{"formula": "Ge2Mo(102) slab", "sg": "Pnma", "xc": "RPBE", "adsorption energy of O by RPBE [eV]": -0.33}